First-principles data

methylated amorphous SiO2 (a model of SiOCH), with 2.8 Si-CH3 and 1.4 OH per nm², carrying the product of O-H* + Mo(PhEt)2 → O-Mo(PhEt)(PhEt·H)*, reaction Mo(PhEt)(PhEt·H)* + H2 → MoH(PhEt)(PhEt·H)* + H* (with that H on an atom that held the fragment), 1.45 nm² cell, gas at 10 Pa | transition-state theory on HSE06-D3(BJ)//r2SCAN+rVV10 (remark: not checked against measurements; a by-product's leaving isn't counted; a lower path may exist; a product has no bond to the surface, and might desorb; one patch of a glass that a learned potential made; other bonds change too; the precursor's own reaction is doubtful; the product can fall back, so it assumes a further step that takes 1 s; the slab may have a lower form; with estimated vibrations) | log10 of the net rate per site in s⁻¹ at 150 °C, for this reaction in the absence of competing ones -10.3 | log10 of the net rate per site in s⁻¹ at 250 °C, for this reaction in the absence of competing ones -8.9 | log10 of the net rate per site in s⁻¹ at 350 °C, for this reaction in the absence of competing ones -9.3 | log10 of the net rate per site in s⁻¹ at 450 °C, for this reaction in the absence of competing ones -9.7
bare TiN(100), Mo(CO)6 adsorbed on a full inhibitor layer of 1,3-dimethylimidazol-2-ylidene (bound by IMe → C5H7N2* + ½ H2; 3.4 per nm²), less one molecule per cell,, 1.78 nm² cell | transition-state theory on optB88-vdW//r2SCAN+rVV10 (remark: not checked against measurements; with estimated vibrations) | Arrhenius parameter E$_a$ of molecular desorption at 250 °C 1.09 eV | log10 of the molecular desorption rate constant in s⁻¹ at 150 °C 5.8 | log10 of the molecular desorption rate constant in s⁻¹ at 250 °C 8.4 | log10 of the molecular desorption rate constant in s⁻¹ at 350 °C 10.0
pristine Ru(10$\bar{1}$0), reaction MoCl5 → MoCl4* + Cl* at a full inhibitor layer of (dimethylamino)trimethylsilane (bound by SiMe3(NMe2) → SiC5H14N* + ½ H2; 2.2 per nm²), 0.92 nm² cell | optB88-vdW//r2SCAN+rVV10 (remark: not checked against measurements; its electronic state is in doubt; r2SCAN+rVV10's magnetism here may be an artefact) | TS energy relative to separated reactants -4.65 eV | E$_{TS}$ − E$_{IS}$, with the adsorbed state as initial state (IS) 0.38 eV | E$_{TS}$(inhibited) − E$_{TS}$(uninhibited), each at its best site 1.93 eV | ΔE, separated reactants → adsorbed products -4.66 eV
pristine Rh(111), MoO2Cl2 adsorbed on a full inhibitor layer of (dimethylamino)trimethylsilane (bound by SiMe3(NMe2) → SiC5H14N* + ½ H2; 2.0 per nm²), 0.99 nm² cell, gas at 10 Pa | transition-state theory on r2SCAN+rVV10 (remark: not checked against measurements; r2SCAN+rVV10's magnetism here may be an artefact; with estimated vibrations) | log10 of the equilibrium fractional coverage by the intact molecule at 400 °C, ignoring reactions 0.0
pristine Cu(111), reaction Ru(EtCp)2 → Ru(EtCp)* + EtCp* (Ru(EtCp)2 = bis(ethylcyclopentadienyl)ruthenium) at a full inhibitor layer of 1,2,4-triazole (bound by triazole → C2H2N3* + ½ H2; 5.4 per nm²), less one molecule per cell,, 1.48 nm² cell | rev-vdW-DF2//r2SCAN+rVV10 (remark: not checked against measurements; a lower path may exist; from a constrained structure, not a true saddle; the inhibitors move aside, over an unknown barrier) | TS energy relative to separated reactants 1.93 eV | E$_{TS}$ − E$_{IS}$, with the adsorbed state as initial state (IS) 2.60 eV
fluorine-functionalized amorphous HfO$_2$ at a coverage of 6.7 F/nm², reaction [C2H6N]* + MoO2Cl2 → Cl* + [C2H6N]MoO2Cl at a full inhibitor layer of (dimethylamino)trimethylsilane (bound by SiMe3(NMe2) + F* → C2H6N* + SiC3H9F; 2.5 per nm²), less one molecule per cell,, 1.19 nm² cell | r2SCAN+rVV10 (remark: one patch of a glass that a learned potential made; the slab has a lower form) | q$_{Bader}$ of the reacting Hf atom at the transition state 2.74 e | q$_{Bader}$ of the reacting N atom at the transition state -1.21 e | q$_{Bader}$ of the reacting Mo atom at the transition state 2.48 e | q$_{Bader}$ of the reacting Cl atom at the transition state -0.56 e
amorphous Si3N4 with 4.3 NH2 and 4.3 NH per nm², carrying the product of N-H* + MoO2(acac)2 → N-MoO2(acac)* + Hacac, reaction MoO2(acac)* + H2 → MoHO2* + Hacac, 2.33 nm² cell | ωB97M-V//r2SCAN+rVV10 (remark: not checked against measurements; its edge-sharing tetrahedra may be unusually reactive; one patch of a glass that a learned potential made; the precursor's own reaction is doubtful; the reference surface relaxed to a lower form; the slab has a lower form) | E$_{TS}$ − E$_{IS}$, with the adsorbed state as initial state (IS) 1.57 eV | TS energy relative to separated reactants 1.50 eV | ΔE, separated reactants → adsorbed products 0.91 eV | ΔE$_{rxn}$ (separated reactants → separated products) 1.29 eV | E$_{des}$ of the gaseous product 0.38 eV
amorphous Al2O3 with 7.2 OH per nm², reaction [C6H5N]H* + InMe3 → [C6H5N]InMe2* + CH4 (InMe3 = trimethylindium) at a full inhibitor layer of aniline (bound by aniline + OH* → C6H6N* + H2O; 4.5 per nm²), less one molecule per cell,, 1.11 nm² cell, gas at 10 Pa | transition-state theory on rev-vdW-DF2//r2SCAN+rVV10 (remark: not checked against measurements; one patch of a glass that a learned potential made; the slab has a lower form; with estimated vibrations) | log10 of the net rate per site in s⁻¹ at 150 °C, for this reaction in the absence of competing ones -7.6 | log10 of the net rate per site in s⁻¹ at 250 °C, for this reaction in the absence of competing ones -6.5 | log10 of the net rate per site in s⁻¹ at 350 °C, for this reaction in the absence of competing ones -5.7